First-principles data

AlClI₃_ads → AlClI₂_ads + I_ads on aluminum-terminated NiAl(100) was studied in rev-vdW-DF2, where its Al-I distance in the transition state (breaking bond) equals 4.05 Å, its magnitude of the transition state's imaginary frequency (rigid slab) equals 22 cm-1, its net Bader charge on the adsorbate in the transition state equals -2.33 e and its zero-point correction to the forward barrier equals 0.00 eV. the reaction AlI3* → AlI2* + I* on Al-terminated γ-TiAl(110) precovered with 3.7 CH3CH(CH3)O per nm² (in-plane cell area 1.37 nm²) was studied in rev-vdW-DF2 (remark: the saddle has no imaginary mode on a rigid slab; the layer rearranges into a higher form than its reference, and a lower one may exist; the search may have missed a lower arrangement of the layer; the barrier may be too low, as DFT didn't follow the whole path; an earlier saddle may be higher), where its Al-I distance in the transition state (breaking bond) equals 4.23 Å, its net Bader charge on the adsorbate in the transition state equals -1.68 e and its zero-point correction to the forward barrier equals -0.01 eV.